Calculated properties

loss of one H atom from adsorbed RuH₂(PF₃)₃ to the Ru(0001) surface, leaving RuH(PF₃)₃* and H* by r2SCAN+rVV10//rev-vdW-DF2 (remark: this method puts whole depositions too far uphill) → ΔE_rxn (species adsorbed separately) -0.20 eV
HfAl₃ in I4/mmm, Al interstitial, tetragonal D0_22-ordered, space group I4/mmm (No. 139) by DFT (PBEsol) (remark: not checked against measurements) → effective formation energy at 300 °C and exact stoichiometry 1.07 eV
gas-phase reaction NbF4(NEt2) → NbF4 + NEt2 by ωB97M-V//PBE0-D3(BJ) (remark: not checked against measurements) → bond-breaking enthalpy at 298 K 291.8 kJ/mol, free energy change ΔG for the reaction at 298 K, 1 bar 235 kJ/mol, free energy change ΔG for the reaction at 500 K, 1 bar 194 kJ/mol, free energy change ΔG for the reaction at 700 K, 1 bar 154 kJ/mol
gaseous PtCl2(CO)2⁺, doublet, cation of: dicarbonyldichloroplatinum by ωB97X-D3(BJ) → r(Pt-Cl) (center to ligand) 2.214 angstrom, r(Pt-C) (center to ligand) 1.987 angstrom, C–Pt–C valence angle 180 degrees, C–Pt–Cl valence angle 90 degrees, Cl–Pt–Cl valence angle 180 degrees
gaseous hafnium tetrafluoride (HfF4), Hf atom (bonded to 4 F), isolated molecule by PBEsol ΔSCF on r2SCAN+rVV10 geometries (remark: its lab check passed, but lacked some of these elements; less sure for a transition metal in a compound) → Hf 4f7/2 binding energy shift relative to Hf bonded to 4 Cl in gas-phase HfCl₄ 0.97 eV
amorphous Ga-Zn oxide (Ga:Zn = 2:1), O atom (neighbours Ga at 1.91 Å (which has 3 O), Ga at 1.98 Å (4 O), Zn at 2.09 Å (4 O), Zn at 2.28 Å (4 O); 3.56 Å from the defect) at an O vacancy holding one H (charge 0; as H on metal; the missing O was bonded to 2 Ga and 1 Zn; nearest metals Ga at 1.7 Å, Ga at 2.1 Å, Zn at 2.2 Å, Ga at 3.1 Å and Ga at 3.3 Å) by HSE06 on r2SCAN geometries (remark: not checked against measurements; a learned potential made the glass; it may ionize in a larger cell; this form is never the stable one in HSE06) → Fermi contact coupling A_iso of ¹⁷O -129 MHz, ¹⁷O hyperfine coupling A_xx (smallest-magnitude principal value) -114 MHz, ¹⁷O HFC tensor principal value of intermediate magnitude -115 MHz, ¹⁷O hyperfine principal value (largest in magnitude) -158 MHz
beryllium- and hafnium-codoped wurtzite AlN, with 4.17% and 4.17% of cation sites occupied, respectively, cell and ions relaxed to zero stress, one Al₄₄Be₂Hf₂N₄₈ SQS cell, single ferroelectric domain by DFT (PBEsol) (remark: not checked against measurements) → piezoelectric stress constant e33 1.72 C/m2, piezoelectric stress constant e31 -0.63 C/m2, piezoelectric stress constant e15 -0.32 C/m2, thin-film piezoelectric stress constant e31,f (clamped) -1.23 C/m2
C in bcc Mo (at the Σ7 (321)[1̄11] STGB), interstitial impurity, 2.69 impurity atoms per nm² by LAK + Landauer transport (remark: the same calculation in r2SCAN missed its lab check on pure metals' clean boundaries; the solute changed the boundary's structure; may not be converged) → added area-specific resistance vs. the undoped boundary 0.082 fΩ m², AR 0.884 fΩ m², electron reflection coefficient R (mean) 50.3 %, conductance per area from the Landauer formula 0.5692 ×10¹⁵ S/m²